Within PBEsol with a finer k-mesh on r2SCAN+rVV10 geometries, the W/o-Hf0.5Zr0.5O2/W stack in short circuit ((001)-oriented Pca2_1 film, (110)-oriented metal) (8 cation planes thick, ordered alloy, bcc W strained to fit the film, abrupt single-domain model, polarization counted from cubic fluorite, with Mo in place of the metal of the electrode's first plane at its top interface, at the bottom electrode) (remark: the same calculation in r2SCAN+rVV10 missed its lab check; includes any change in the interface's bonding) is found to have a ΔφBn on switching P from pointing toward the electrode to pointing away from it of -0.47 eV. the Mo/o-Hf0.5Zr0.5O2/Mo stack in short circuit ((001)-oriented Pca2_1 film, (110)-oriented metal) (8 cation planes thick, ordered alloy, bcc Mo strained to fit the film, abrupt single-domain model, polarization counted from cubic fluorite, with Hf in place of all the outermost cations at its top interface, at the top electrode) was studied in LDA on r2SCAN+rVV10 geometries (remark: the same calculation in r2SCAN+rVV10 missed its lab check; includes any change in the interface's bonding), where its ΔφBn on switching P from pointing toward the electrode to pointing away from it equals 0.00 eV. Within LDA on r2SCAN+rVV10 geometries, a short-circuited Mo(110)/wurtzite Al0.67Sc0.33N(0001)/Mo(110) capacitor (8 cation planes thick, ordered alloy with zigzag chains of the rarer cation, bcc Mo strained to fit the film, abrupt single-domain model, with Ta in place of the metal of the electrode's first plane at its top interface, at the bottom electrode) (remark: the same calculation in r2SCAN+rVV10 missed its lab check; includes any change in the interface's bonding) is found to have a ΔφBn on switching P from pointing toward the electrode to pointing away from it of -0.37 eV. a zero-bias junction of FE Hf0.5Zr0.5O2(001) (Pca2_1) with Ti-terminated TiN(111) on both sides (8 cation planes thick, ordered alloy, rock-salt TiN strained to fit the film, abrupt single-domain model, polarization counted from cubic fluorite, with Mo in place of the metal of the electrode's first plane at its top interface, at the top electrode) was studied in PBEsol on r2SCAN+rVV10 geometries (remark: the same calculation in r2SCAN+rVV10 missed its lab check; includes any change in the interface's bonding), where its ΔφBn on switching P from pointing toward the electrode to pointing away from it equals -0.54 eV.